Computed values

AuCuAl [P3m1] / r2SCAN / enthalpy of formation: -0.17 eV/atom
CrCo3 [Pm-3m] / PBEsol (remark: doubtful) / enthalpy of formation: 0.01 eV/atom
LaYSbSe [P2/m] / PET-OMat-S (machine-learned potential) / enthalpy of formation: -1.53 eV/atom
CrVO4-type indium orthovanadate / r2SCAN / enthalpy of formation: -2.31 eV/atom
rock-salt SrTe [Fm-3m] / PET-MAD-S 1.6 (machine-learned potential) / enthalpy of formation: -2.08 eV/atom
Al7P4As2Sb [R3m] / r2SCAN / enthalpy of formation: -0.61 eV/atom
PbGe2SeTe2 [P3m1] / r2SCAN+rVV10 / enthalpy of formation: -0.22 eV/atom
Ti2AgPtGa2 [P-6m2] / r2SCAN+SOC / enthalpy of formation: -0.52 eV/atom
CaYCuAg [F-43m] / LDA / enthalpy of formation: -0.22 eV/atom
MgCaO2 [Pmmn] / vdW-DF-C09 (remark: doubtful: it includes the strain energy of another functional's geometry) / enthalpy of formation: -3.11 eV/atom
Mo2AlRh [I4/mmm] / optPBE-vdW / enthalpy of formation: -0.32 eV/atom
PdSi2P3 [Imm2] / PBEsol / enthalpy of formation: -0.29 eV/atom
RhPtAl2 [Fm-3m] / mBEEF / enthalpy of formation: -1.19 eV/atom
Zn2Si [Fm-3m] / LDA / enthalpy of formation: 0.12 eV/atom
YSc3Cu4Si4 [C2/m] / PBEsol / enthalpy of formation: -0.68 eV/atom
ordered Mg0.5Cd0.5SiSbAs [C2] / mBEEF / enthalpy of formation: -0.14 eV/atom
Ba5CaGa2O2 [I4/mmm] / HSE06 / enthalpy of formation: -1.19 eV/atom
In2Ga2P3As [P-4m2] / LDA / enthalpy of formation: -0.28 eV/atom
BaZnAsH [P4/nmm] / PBEsol / enthalpy of formation: -0.66 eV/atom
ordered MgS0.25Te0.75 [Pmm2] / LDA (remark: doubtful: it includes the strain energy of another functional's geometry) / enthalpy of formation: -0.98 eV/atom
LiCuGa2S4 [I-42m] / PET-OMat-S (machine-learned potential) / enthalpy of formation: -0.80 eV/atom
TiV2CN2 [Cm] / r2SCAN / enthalpy of formation: -1.03 eV/atom
LaInF6 [Fm-3m] / WC / enthalpy of formation: -3.27 eV/atom
Na2ThBr5Cl [Cm] / r2SCAN+D3(BJ)-ATM / enthalpy of formation: -2.13 eV/atom
Ti2WB2 [P4/mbm] / PBEsol / enthalpy of formation: -0.70 eV/atom
Hf2NbTe6 [P-31m] / rVV10 / enthalpy of formation: -0.60 eV/atom
GaAl2N3 [P31m] / PET-MAD-S 1.6 (machine-learned potential) / enthalpy of formation: -1.32 eV/atom
Co3IrPt8 [C2/m] / AM05 (remark: doubtful: it includes the strain energy of another functional's geometry) / enthalpy of formation: -0.02 eV/atom
CaRu2Ga3 [P6/mmm] / OFR2 / enthalpy of formation: -0.34 eV/atom
ordered Ca0.8Sr0.2O [I4/m] / HSE06 (remark: doubtful: it includes the strain energy of another functional's geometry) / enthalpy of formation: -2.93 eV/atom
Ag2CdGeSeS3 [Cm] / r2SCAN / enthalpy of formation: -0.43 eV/atom
Pb5ZnS6 [P-3m1] / PBEsol / enthalpy of formation: -0.52 eV/atom